Compound, Symmetry, Method, Result
Th5GeS4, I4/mmm, PBE, D_calc 9.28 g/cm³; E_coh per atom 6.37 eV/atom; density of states at the Fermi level 0.71 per eV per atom
B2S2O9, C2, r²SCAN+rVV10, D_calc 2.81 g/cm³; energy relative to competing phases -56 meV atom⁻¹; E_coh per atom 5.20 eV/atom